First-principles data

According to r2SCAN meta-GGA, tetragonal Sr4AuAsS2 (I4/mmm) has a net magnetization of 0.00 μB per atom.
According to r2SCANh, Cu2ZnSnS4 (I-42m) has a net magnetization of 0.00 μB per atom.
According to r2SCAN meta-GGA, monoclinic Rb2Zn3O4 (C2/c) has a net magnetization of 0.00 μB per atom.
According to r2SCAN meta-GGA, Ru3Pt2 (P4/nmm) has a net magnetization of 0.00 μB per atom.
At the r2SCAN+U level, monoclinic Sm2MnRhO6 (P21/c) (remark: 4f moments left out) shows a net magnetization of 0.00 μB per atom.
At the HSEsol level, tetragonal KLaMgTeO6 (I-4) shows a net magnetization of 0.00 μB per atom.
At the HSEsol level, antiferrodistortive SrTiO3 shows a net magnetization of 0.00 μB per atom.
At the r2SCAN+rVV10 level, trigonal Mg3Sn3Sb2I12 (P3m1) shows a net magnetization of 0.00 μB per atom.
According to r2SCAN+U+rVV10, orthorhombic NaNi2GaO6 (Pmm2) has a net magnetization of 0.00 μB per atom.
At the r2SCAN meta-GGA level, tetragonal ordered Mg0.5Zn0.5Rh2Te (P4mm) shows a net magnetization of 0.00 μB per atom.
According to r2SCAN+rVV10, monoclinic HfInB (C2/m) has a net magnetization of 0.00 μB per atom.
According to r2SCAN meta-GGA, orthorhombic LuZrW3C5 (Pmn21) has a net magnetization of 0.00 μB per atom.
At the HSE06 hybrid DFT level, orthorhombic In2SnO5 (Cmcm) shows a net magnetization of 0.00 μB per atom.
At the r2SCAN meta-GGA level, In2W3O12 (Pbcn) shows a net magnetization of 0.00 μB per atom.
At the HSE06 hybrid DFT level, trigonal ZrSn2O6 (P-31m) shows a net magnetization of 0.00 μB per atom.
At the HSE06 hybrid DFT level, tetragonal Cs4In5TaSe12 (I-42m) shows a net magnetization of 0.00 μB per atom.
According to r2SCAN meta-GGA, Na2Si2O3Se2 (P321) has a net magnetization of 0.00 μB per atom.
According to r2SCAN meta-GGA, Sc3V11C12 (Cm) has a net magnetization of 0.00 μB per atom.
According to r2SCAN meta-GGA, tetragonal IrTa2O6 (P42/mnm) has a net magnetization of 0.00 μB per atom.
At the r2SCAN meta-GGA level, body-centered tetragonal NbO2 (I41/a) shows a net magnetization of 0.00 μB per atom.
According to r2SCAN meta-GGA, tetragonal ordered Cd0.5Zn0.5SiAs2 (I-4) has a net magnetization of 0.00 μB per atom.
At the r2SCAN+rVV10 level, orthorhombic AcTaO4 (Pnma) shows a net magnetization of 0.00 μB per atom.
At the r2SCAN+rVV10 level, rhombohedral YBiTe3 (R-3) shows a net magnetization of 0.00 μB per atom.
At the r2SCAN meta-GGA level, triclinic Ca2Lu6Hf2Te15 (P-1) shows a net magnetization of 0.00 μB per atom.
According to r2SCAN+U, orthorhombic Ba2NiPtO6 (Pmn21) has a net magnetization of 0.00 μB per atom.
At the r2SCAN meta-GGA level, tetragonal LiMgSbO4 (P4122) shows a net magnetization of 0.00 μB per atom.
At the r2SCAN+U+rVV10 level, tetragonal Ag2CuO4 (I41/a) shows a net magnetization of 0.00 μB per atom.
According to r2SCAN meta-GGA, tetragonal Ba3Nb5O15 (P4/mbm) has a net magnetization of 0.00 μB per atom.
At the r2SCAN meta-GGA level, trigonal Li2PbTe2 (P-3m1) shows a net magnetization of 0.00 μB per atom.
According to r2SCAN meta-GGA, Sn2GeO6 (P-421m) has a net magnetization of 0.00 μB per atom.
According to r2SCAN meta-GGA, B2 ScPt (Pm-3m) has a net magnetization of 0.00 μB per atom.
According to r2SCAN meta-GGA, trigonal Ir2Al2Si (P-3m1) has a net magnetization of 0.00 μB per atom.